DFT results

W(110) slab, initially bare, with F surface coverage of 3.5 atoms per square nanometre, reaction 1/2 F2(g) → F(surface), 0.85 nm² cell | rev-vdW-DF2//r2SCAN+rVV10 (remark: r2SCAN+rVV10 missed its lab check) | mean ΔE_rxn from zero up to this coverage: -3.92 eV | mean ΔE_rxn from 1.2 nm⁻² up to this coverage: -3.94 eV